reaction in which aqueous H2O2 oxidizes the silicon–silicon bond of the SiH2(OH)-Si(SiH3)(GeH3)2 cluster model for SiGe, pathway other than the lowest located, oxidation via two or more elementary steps, 3 additional waters treated explicitly, 1 molar etchant by r2SCAN-D4/SMD//B3LYP-D4 (remark: this method missed its lab check) => Gibbs energy of activation at 25 °C taken as the largest increase from the reactants or any preceding minimum 59.2 kJ mol⁻¹
the aqueous cleavage of the Ge-H bond of GeH(GeH3)2-H (a cluster model of germanium) by F⁻, 3 further explicit waters, etchant at 1 mol/L, direct path with no adduct by DLPNO-CCSD(T)/CBS//B3LYP-D4 plus ωB97M-V/SMD solvation (remark: this method missed its lab check; ωB97M-V's barriers for Ge and SiGe are far above those from measured etch rates) => Gibbs energy of activation at 25 °C taken as the largest increase from the reactants or any preceding minimum 192.9 kJ mol⁻¹, log10 k (Eyring, per bond, k in s⁻¹, 25 °C, 1 M etchant) -21.0
aqueous cleavage of the Si-O bond of Si(OH)3-OSiH3 (a cluster model of SiO2) by water (helped by acetic acid), 3 additional explicit H₂O, etchant at 1 mol L⁻¹, alternative pathway (associative) rather than the lowest found by r2SCAN-D4/SMD//B3LYP-D4 (remark: this method missed its lab check) => Gibbs energy of activation at 25 °C taken as the largest increase from the reactants or any preceding minimum 71.4 kJ mol⁻¹
Si–N bond cleavage by H3PO4 together with H3O⁺ in the silicon nitride cluster model SiF3-NHSiH3 in aqueous solution, 3 additional explicit water molecules, 1 M preassociated etchant, alternative associative pathway, not the lowest path found by ωB97M-V/C-PCM//B3LYP-D4 (remark: this method missed its lab check; ωB97M-V's Si-N barriers are far below those from measured etch rates) => Gibbs energy of activation at 25 °C taken as the largest increase from the reactants or any preceding minimum 69.5 kJ mol⁻¹
HF2⁻-induced splitting of Ge(SiH3)(OH)2-SiH3 (SiGe model cluster) at its Ge–Si bond under aqueous conditions, associative attack at 1 molar etchant, with 3 more water molecules included explicitly by DLPNO-CCSD(T)/CBS//B3LYP-D4 plus ωB97M-V/SMD solvation (remark: this method missed its lab check; ωB97M-V's barriers for Ge and SiGe are far above those from measured etch rates) => Gibbs energy of activation at 25 °C taken as the largest increase from the reactants or any preceding minimum 147.1 kJ mol⁻¹, log10 k (Eyring, per bond, k in s⁻¹, 25 °C, 1 M etchant) -13.0
the aqueous cleavage of the Si-O bond of Si(CH3)(OH)2-OSiH3 (a cluster model of a low-k organosilicate) by F⁻ with NH4⁺, 3 further explicit waters, etchant at 1 mol/L, its parts already together, associative path by ωB97M-V/C-PCM//B3LYP-D4 (remark: this method missed its lab check) => Gibbs energy of activation at 25 °C taken as the largest increase from the reactants or any preceding minimum 65.1 kJ mol⁻¹, log10(k_Eyring/s⁻¹) per bond at 25 °C with 1 mol/L pre-associated etchant 1.4
aqueous cleavage of the Si-O bond of Si(OH)2F-OSi(OH)3 (a cluster model of SiO2) by water (helped by acetic acid), associative attack at 1 molar etchant, with 3 more water molecules included explicitly by ωB97M-V/SMD//B3LYP-D4 (remark: this method missed its lab check) => Gibbs energy of activation at 25 °C taken as the largest increase from the reactants or any preceding minimum 55.3 kJ mol⁻¹, log10 k (Eyring, per bond, k in s⁻¹, 25 °C, 1 M etchant) 3.1, log_10 of the second-order transition-state theory rate constant per bond in M⁻¹ s⁻¹ (25 °C, dilute limit) 3.2
Ge–O bond cleavage in Ge(OH)3-OGeH3 (a cluster model of GeO2) by F⁻ in aqueous solution, 3 additional explicit H₂O, etchant at 1 mol L⁻¹, alternative pathway (associative) rather than the lowest found by r2SCAN-D4/SMD//B3LYP-D4 (remark: this method missed its lab check) => Gibbs energy of activation at 25 °C taken as the largest increase from the reactants or any preceding minimum 56.9 kJ mol⁻¹
the aqueous cleavage of the Si-Ge bond of SiH(GeH3)F-GeH3 (a cluster model of SiGe) by water, 3 further explicit waters, in pure water, associative path by PBE0-D3(BJ)/SMD//B3LYP-D4 (remark: this method missed its lab check; ωB97M-V's barriers for Ge and SiGe are far above those from measured etch rates) => Gibbs energy of activation at 25 °C taken as the largest increase from the reactants or any preceding minimum 72.9 kJ mol⁻¹, log10 k (Eyring, per bond, k in s⁻¹, 25 °C, pure water) 0.0
NH3-aided aqueous reaction of water with the SiGe model cluster SiH2(GeH3)-GeH3 that breaks the Si–Ge bond, 3 more waters included explicitly, 1 mol dm⁻³ etchant, proceeds directly with no adduct by ωB97M-V/C-PCM//B3LYP-D4 (remark: this method missed its lab check; ωB97M-V's barriers for Ge and SiGe are far above those from measured etch rates) => Gibbs energy of activation at 25 °C taken as the largest increase from the reactants or any preceding minimum 78.3 kJ mol⁻¹, log10 k (Eyring, per bond, k in s⁻¹, 25 °C, 1 M etchant) -0.9
NH2O⁻-induced splitting of SiF3-OSiH3 (SiO2 model cluster) at its Si–O bond under aqueous conditions, associative attack at 1 molar etchant, with 3 more water molecules included explicitly by r2SCAN-D4/SMD//B3LYP-D4 (remark: this method missed its lab check) => Gibbs energy of activation at 25 °C taken as the largest increase from the reactants or any preceding minimum 52.9 kJ mol⁻¹, log10 k (Eyring, per bond, k in s⁻¹, 25 °C, 1 M etchant) 3.5
the aqueous cleavage of the Ge-Cl bond of Ge(OH)3-Cl by acid hydrolysis with H3O⁺, 3 further explicit waters, etchant at 1 mol/L, an alternative to the lowest path found, associative path by LC-ωPBE-D3(BJ)/SMD//B3LYP-D4 (remark: this method missed its lab check; probably too high, as the hydronium must stay beside the bond) => Gibbs energy of activation at 25 °C taken as the largest increase from the reactants or any preceding minimum 87.6 kJ mol⁻¹
aqueous cleavage of the Si-N bond of Si(OSi(OH)3)(OH)2-NHSiH3 (a cluster model of nitride with silica on it) by water, +3 explicit H2O, pure H2O, associative, not the lowest path found by ωB97M-V/SMD//B3LYP-D4 (remark: this method missed its lab check; ωB97M-V's Si-N barriers are far below those from measured etch rates) => Gibbs energy of activation at 25 °C taken as the largest increase from the reactants or any preceding minimum 80.5 kJ mol⁻¹
aqueous cleavage of the Si-O bond of Si(CH3)2-O in the ring Si(CH3)2O(SiH2O)2 (a cluster model of a low-k organosilicate) by water, +3 explicit H2O, pure H2O, associative, not the lowest path found by r2SCAN-D4/SMD//B3LYP-D4 (remark: this method missed its lab check) => Gibbs energy of activation at 25 °C taken as the largest increase from the reactants or any preceding minimum 120.0 kJ mol⁻¹
H2PO4⁻-assisted Si–O hydrolysis step in the aqueous etching of SiO2 (modeled by the Si(OH)F2-OSiH3 cluster), 3 additional explicit H₂O, etchant at 1 mol L⁻¹, alternative pathway (associative) rather than the lowest found by LC-ωPBE-D3(BJ)/SMD//B3LYP-D4 (remark: this method missed its lab check) => Gibbs energy of activation at 25 °C taken as the largest increase from the reactants or any preceding minimum 41.1 kJ mol⁻¹
aqueous cleavage of the Zn-O bond of Zn(OH)(H2O)2-OZn(OH)(H2O)2 (a cluster model of an oxide of In, Ga, Zn or Sn, such as IGZO or ITO) by HF with H3O⁺, microsolvated by 3 additional H2O, c(preassociated etchant) = 1 mol/L, entering ligand first adds to the metal center by LC-ωPBE-D3(BJ)/SMD//B3LYP-D4 (remark: this method missed its lab check; the metal has fewer neighbors than in many solids, so may react far more easily than its film; the metal may hold too few waters; ωB97M-V's barriers on metals are below measured ones; forms with a further bridge, which can be much lower, were left out) => Gibbs energy of activation at 25 °C taken as the largest increase from the reactants or any preceding minimum 33.2 kJ mol⁻¹, log10(k_Eyring/s⁻¹) per bond at 25 °C with 1 mol/L pre-associated etchant 7.0